We ran r²SCAN on TiV2Co (Immm, No. 71) and found that its nearest-neighbour Ti–Co distance is 2.51 angstrom and its V–V nearest-neighbor distance is 2.52 angstrom.
When Co5Ir3 (C2/c, No. 15) is calculated with r²SCAN, the Co–Co nearest-neighbor distance is 2.52 angstrom, the nearest-neighbour Co–Ir distance is 2.53 angstrom and the Ir–Ir nearest-neighbor distance is 2.56 angstrom.